Calculated properties

N on O's site with added F near the interface of amorphous SiO2 on amorphous InGaZnO4 (model 2), 1.5 Å into the amorphous InGaZnO4 from interface 1 | TASK (remark: one site in one model; one charge is only metastable; the glass itself may hold the carrier; includes a wider rearrangement of the stack; an unsure charge correction; the same calculation in HSE06 missed its lab check) | +3/+2 trap level above the valence band edge of amorphous InGaZnO4: -0.29 eV